DFT results

| Formula | Case | Functional | Remark | Initial-state ΔBE(O 1s) vs. defect-free crystal (single atom at r = 0.8 Å from defect center) [eV] | Initial-state ΔBE(O 1s) vs. defect-free crystal (single atom at r = 2.2 Å from defect center) [eV] | Initial-state ΔBE(O 1s) vs. defect-free crystal (single atom at r = 2.4 Å from defect center) [eV] | Initial-state ΔBE(O 1s) vs. defect-free crystal (single atom at r = 2.5 Å from defect center) [eV] | Initial-state ΔBE(O 1s) vs. defect-free crystal (single atom at r = 3.0 Å from defect center) [eV] | Initial-state ΔE_B(O 1s) w.r.t. perfect crystal (avg. of 2 atoms at r = 3.1 Å from defect center, lower-valued of 2 site types at this r) [eV] |
|---|---|---|---|---|---|---|---|---|---|
| baddeleyite (ZrO2) | pair made of Y at the Zr position and Al at the Zr position, charge -2 | r2SCAN meta-GGA | such values missed their lab check | -1.04 | -0.48 | -0.56 | -0.49 | -0.37 | -0.64 |